Simulation summary

Crystal & System & Functional & Remark & Passivation energy with respect to molecular F$_{2}$ for E$_{F}$ at midgap of amorphous InGaZnO$_{4}$ (exothermic < 0) [eV] & Passivation reaction energy (negative if exothermic) from 2 HF, releasing H$_{2}$, Fermi level at mid-gap of amorphous InGaZnO$_{4}$ [eV] \\
\hline
O vacancy with 2 added F atoms near the amorphous SiO$_{2}$/amorphous InGaZnO$_{4}$ interface & a-InGaZnO$_{4}$ side of interface 1, d = 1.3 Å & r2SCAN meta-GGA & one site in one model; a lower structure may be missing; not checked against measurements & -5.81 & -0.17 \\